{"compound": "K5AuI3Br", "space_group": "Cm", "method": "DFT-r2SCAN", "average distance from I to its 6 nearest neighbors [angstrom]": 3.509, "average distance from Br to its 6 nearest neighbors [angstrom]": 3.367}
{"compound": "Fr4K2IBr5", "space_group": "Cm", "method": "DFT-r2SCAN", "average distance from I to its 6 nearest neighbors [angstrom]": 3.703, "average distance from Br to its 6 nearest neighbors [angstrom]": 3.624}